reaction Co(tmeda)Cl2* + Si* → Co(tmeda)Cl* + SiCl* on Co/Si-terminated CoSi2(110), tmeda: tetramethylethylenediamine by harmonic transition-state theory on rev-vdW-DF2 (remark: this method missed its lab check on barriers) → log10 of the site-normalized forward rate constant in s⁻¹ at unit coverages, 200 °C 7.2, log10 of the site-normalized forward rate constant in s⁻¹ at unit coverages, 300 °C 8.2, log10 of the site-normalized forward rate constant in s⁻¹ at unit coverages, 400 °C 8.9, log10(k_rev/s⁻¹) at 300 °C, per site at unit coverages -1.5